First-principles data

Calculations on a MgAu<sub>2</sub>Sn<sub>3</sub>(111) slab (space group Pn-3m, #224) with RPBE yield an activation barrier E<sub>a</sub> for dissociating gaseous H<sub>2</sub> on the surface, calculated with the RPBE functional of 1.23 eV, a RPBE energy of the H<sub>2</sub> dissociation transition state relative to the gas-phase molecule and clean surface of 1.23 eV and a dissociative chemisorption energy of H<sub>2</sub> with fragments on neighbouring sites at the RPBE level of 1.08 eV.